Simulation summary

The (10-10) surface of AlTiSiN in P63mc (9.8 Å film) was studied in PET-OMAD-S (machine-learned potential) (remark: doubtful: the cells may differ in a second way, such as a distortion that only some of them made, so their differences needn't come from the stated change), where its surface energy equals 1.48 J/m².
Within GGA-PBEsol, a (11-20) film of RbCrVCl6 (about 9 Å thick, with I for the outermost Cl) is found to have a net moment of 0.67 μB per atom.